DFT results

When Re$_2$CrMoO$_{12}$ in I4/mmm, no. 139 is calculated with PET-OMAD-S (machine-learned potential) (remark: doubtful: the cell and its end members may not have kept one structure), the mixing energy relative to ReMoO$_6$ and ReCrO$_6$ in the P4/mmm structure is -12.98 meV/atom.